With DFT-r2SCAN, we obtain for NaNi4P3 (#123) an absorption cross section per unit volume of a small sphere in water from 400 to 700 nm of 24 μm²/μm³ and an absorption cross section per unit volume of a small sphere in water from 700 to 1350 nm of 6.3 μm²/μm³. Calculations on ZrRhGe (P-62m) with DFT-r2SCAN yield an absorption cross section per unit volume of a small sphere in water from 400 to 700 nm of 8.4 μm²/μm³ and an absorption cross section per unit volume of a small sphere in water from 700 to 1350 nm of 3.2 μm²/μm³.